DFT results

| Formula | Space group | System | Theory | Remark | Result |
|---|---|---|---|---|---|
| amorphous InGaZnO4 quenched at 270 K/ps | - | Zn atom (bonded to 4 O at 1.93 to 2.04 Å), non-defective cell, melt-quench realization 2 | LAK on r2SCAN geometries | such values missed their lab check; a learned potential made the glass | quadrupole coupling C_Q of ⁶⁷Zn -21.6 MHz |
| gas-phase dissociative electron attachment e⁻ + SiMeBr → SiMe⁻ + Br | - | - | B2GP-PLYP-D3(BJ)//ωB97X-D3(BJ) | not checked against measurements | thermochemical threshold energy at 0 K 3.06 eV |
| Ni3Si | Pm-3m | averaged over orientations, single crystal with fully diffuse surfaces | r2SCAN + a Boltzmann size-effect model | not checked against measurements; its bulk resistivity comes from a calculation that missed its lab check | square-wire resistivity at 295 K (5 nm wide) 87.7 μΩ cm; square-wire resistivity at 295 K (10 nm wide) 61.5 μΩ cm; square-wire resistivity at 295 K (20 nm wide) 48.2 μΩ cm; square-wire resistivity at 295 K (50 nm wide) 40.3 μΩ cm |
| gaseous MoCp2Cl⁻ | - | singlet, anion of: chlorobis(cyclopentadienyl)molybdenum | ωB97X-D3(BJ) | - | zero-point energy 4.621 eV |
| the gas-phase reaction ZnMe(NEtMe) → Zn(NEtMe) + Me | - | - | a collision-limit estimate on CCSD(T)//PBE0-D3(BJ) | not checked against measurements | log10 of an upper bound on the high-pressure rate constant in s⁻¹ (200 °C) -18.1; log10 of an upper bound on the high-pressure rate constant in s⁻¹ (300 °C) -11.7; log10 of an upper bound on the high-pressure rate constant in s⁻¹ (400 °C) -7.3 |
| the reaction CH4* → CH3* + H* on Ru(10-15) | - | - | r2SCAN+rVV10//rev-vdW-DF2 | not checked against measurements | reaction energy (each species adsorbed separately) -0.58 eV |
| indium zinc oxide (amorphous, 1 In per 5 Zn) | - | In atom (bonded to 5 O; 3.39 Å from the defect) at an O vacancy holding one H (charge +1; as H on metal; the missing O was bonded to 3 In; nearest metals In at 2.1 Å, In at 2.2 Å, In at 2.9 Å, In at 3.5 Å and Zn at 3.6 Å) | HSE06 on r2SCAN geometries | such values missed their lab check, which had only other elements; a learned potential made the glass | quadrupole coupling C_Q of ¹¹⁵In 260 MHz |
| near-interfacial oxygen vacancy in the SiO2/Si(001) system | - | at a depth of 0.6 Å in amorphous SiO2 from interface 2, 2-fold coordinated by Si | HSE06 | one site in one model | net spin moment (charge state +1) 1 μB; shortest distance across the vacancy, Si-Si (charge state +1) 5.08 Å; largest Hirshfeld spin of one atom, on Si (charge state +1) 0.64 μB |
| sublimation of Nb4F20 | - | molecular crystal, space group C2/m, Z = 1 in the primitive cell | rev-vdW-DF2 | this method missed its lab check on differences between like compounds; this functional's sublimation energies depend on the pseudopotentials | static sublimation energy (no vibrations) 112.8 kJ/mol; sublimation enthalpy at 298 K 108.2 kJ/mol; energy to separate the crystal into unrelaxed molecules 118.1 kJ/mol; energy change of a free molecule on relaxing from its shape in the crystal -5.3 kJ/mol |
| V_N at a (21-30) 180° domain wall in wurtzite AlN | - | stepped IDB* (a kink each 2½ cells), propagating through movement of those kinks, net defect charge +3, one defect in each 82 Å² of wall | PBEsol on r2SCAN+rVV10 geometries | not checked against measurements | barrier for the same area of wall without the defect 0.940 eV |
| Al2O3 (amorphous, 7.2 surface OH per nm²) | - | In atom (in C2H6In; bonded to 2 C, and to 2 O of the surface) of reacted InMe3 (split into C2H6In (on O) and CH3 (on Al)), adsorbate coverage of 0.90 per nm² | HSE06 ΔSCF on r2SCAN+rVV10 geometries | not checked against measurements; one small patch, and a learned potential made the glass; the surface is metastable, as it has a lower form; other products may be lower | core-level In 3d5/2 binding-energy shift (relative to In bonded to 3 C in gaseous InMe3) -0.70 eV |
| In-Ga-Zn oxide (amorphous, 2:1:1 metal atomic ratio) | - | O atom (neighbours Zn at 1.83 Å (which has 3 O), In at 2.06 Å (5 O), In at 2.17 Å (6 O)), undefected host, quenched structure no. 1, broadening width 1 eV, energies corrected to reproduce the experimental peak in ZnO | LAK with a full core hole on r2SCAN geometries | not checked against measurements; a learned potential made the glass | peak cross-section of the O K-edge absorption (1st of 3 peaks) 1.10 Mb; peak cross-section of the O K-edge absorption (2nd of 3 peaks) 0.60 Mb; peak cross-section of the O K-edge absorption (3rd of 3 peaks) 0.57 Mb |
| gas-phase dissociative ionization e⁻ + WMe4 → WMe3 + CH3⁺ + 2 e⁻ | - | - | r2SCAN-D4//ωB97X-D3(BJ) | not checked against measurements | thermochemical threshold energy at 0 K 13.03 eV |
| MoSi2 | I4/mmm | free-standing 0.68 nm thick (110) film, thickness: 3 atomic layers, top-side adsorbate: ordered Cl at 5.6 atoms/nm², temperature: 300 K, transport direction: [1-10] | PBEsol on rescaled r2SCAN geometries | not checked against measurements | ballistic conductance per width 5.83 G₀/nm; ballistic conductance per cross-sectional area 0.667 ×10¹⁵ S/m²; ratio to the bulk's ballistic conductance per area 5.48; ratio to the bulk's conductivity (at the same constant relaxation time) 3.12; ratio to the clean film's ballistic conductance (along the same crystal direction) 1.02 |
| amorphous HfO2 with 6.7 OH per nm² | - | reaction MoCl5 → MoCl4* + Cl*, 1.19 nm² cell | HSE06-D3(BJ)//r2SCAN+rVV10 | r2SCAN+rVV10 missed its lab check on barriers; one patch of a glass that a learned potential made; other bonds change too | transition-state energy (relative to the separated reactants) -2.89 eV |
| beta-Si3N4 | P63/m | B–O complex (B_Si–O_N), charge -1, spin 1/2, on the N site with 3 Si at a mean 1.74 Å, about C1 symmetry, nucleus: B with 3 N at 1.52 to 1.55 Å and 1 Si at 2.27 Å, part of the defect and with the most spin | r2SCAN on HSE06 geometries | this charge is never the stable one; in a test radical the isotropic part was over 25% off the all-electron value | isotropic ¹¹B hyperfine coupling a 111 MHz; axial ¹¹B hyperfine coupling b (A∥ = a + 2b) 38.4 MHz |
| multilayer WS2 with 6 layers in AbA–BcB–AbA–BcB–AbA–BcB registry | - | anion positions in capital letters, lowest atomic plane first | optB86b-vdW | not checked against measurements | spacing between the facing atomic planes of layers 1 and 2 (from the bottom) 3.067 Å; spacing between the facing atomic planes of layers 2 and 3 (from the bottom) 3.066 Å; spacing between the facing atomic planes of layers 3 and 4 (from the bottom) 3.065 Å; spacing between the facing atomic planes of layers 4 and 5 (from the bottom) 3.065 Å; spacing between the facing atomic planes of layers 5 and 6 (from the bottom) 3.068 Å |
| α-cristobalite SiO2 (101) with silanol number α_OH = 4.9 nm⁻² (single silanols) | - | C atom (in C6H6N; bonded to H and 2 C; one of 5 alike) of the adsorbed product of the step OH* + aniline → NHPh* + H2O, adsorbate coverage of 0.61 per nm² | r2SCAN ΔSCF on r2SCAN+rVV10 geometries | its lab check passed, but had no case like this; the product may have lower forms | core-level C 1s binding energy (from the vacuum level of the adsorbate-free surface, calibrated to one measured line) 289.90 eV |
| subsurface interstitial O under the ferromagnetic Co(0001) surface | - | O in its lowest-energy position at depths up to 2.15 Å, 2.1 atoms nm⁻² | BEEF-vdW on rescaled rev-vdW-DF2 geometries | the same calculation in rev-vdW-DF2 missed its lab check on pure metals | absorption energy (O taken from gaseous H2O minus H2, negative if exothermic) 2.38 eV; energy relative to O on the surface 2.56 eV |
| wurtzite AlN with In on 33.3% of the cation sites | - | (0001) film at +3% biaxial strain, one quasi-random Al32In16N48 cell, uniform polarization reversal through the layered hexagonal structure | LDA | not checked against measurements | switching barrier 317.9 meV per formula unit; energy of the reversed state relative to the start, with the dopants left in place -0.1 meV per formula unit; spontaneous polarization (half the charge switched along c) 114.0 μC/cm² |
| reaction MoF5(NCO)⁺(g) → MoF5(g) + NCO⁺(g) | - | - | ωB97M-V//ωB97X-D3(BJ) | not checked against measurements; far from the other functionals | dissociation energy at 0 K 2.73 eV |
| polar o-HfO2 with 25% of the cations replaced by Ce | - | unstressed, one Hf24Ce8O64 SQS, uniform polarization inversion, polar → tetragonal → reversed polar | PBEsol | the same calculation in r2SCAN+rVV10 missed its lab check; the tetragonal structure is distorted; real films switch at far lower fields | intrinsic coercive field from the path's steepest slope (forward) 7.2 MV/cm; intrinsic coercive field from the path's steepest slope (backward) 6.0 MV/cm |
| MgO | Fm-3m | B on Mg's site, neutral, 1 unpaired electron, B relaxed off the site, 1e20 defects/cm³ | r2SCAN + T-matrix and Boltzmann transport | this method missed its lab check; leaves out scattering by the defect's spin or reorientation | mean phonon-defect scattering rate from the force-constant change alone (2 THz) 0.50 ns⁻¹; mean phonon-defect scattering rate from the force-constant change alone (3 THz) 2.8 ns⁻¹; mean phonon-defect scattering rate from the force-constant change alone (4 THz) 11 ns⁻¹; mean phonon-defect scattering rate from the force-constant change alone (6 THz) 160 ns⁻¹; mean phonon-defect scattering rate from the force-constant change alone (8 THz) 150 ns⁻¹; mean phonon-defect scattering rate from the force-constant change alone (12 THz) 190 ns⁻¹ |
| CH3C(CH3)NH adsorbed on the Al-terminated Al3Ta(110) surface | - | - | RPBE//rev-vdW-DF2 | the same calculation in rev-vdW-DF2 missed its lab check on binding energies | harmonic free energy of adsorption at 10 Pa (200 °C) 0.62 eV; harmonic free energy of adsorption at 10 Pa (300 °C) 0.87 eV; harmonic free energy of adsorption at 10 Pa (400 °C) 1.12 eV |